First-principles data

Q: What does rev-vdW-DF2//r2SCAN+rVV10 give for bis(cyclopentadienyl)dimethylhafnium adsorbed on a full inhibitor layer of trimethoxy(propyl)silane (bound by Si(nPr)(OMe)3 + H* → SiC5H13O2* + CH4O; 2.8 per nm²) on a-SiO2 with a surface OH coverage of 4.1 per nm² (1.45 nm² cell) (remark: not checked against measurements; one patch of a glass that a learned potential made; the slab has a lower form)?
A: The energy change on adsorption of the intact molecule (negative if bound) is -0.56 eV.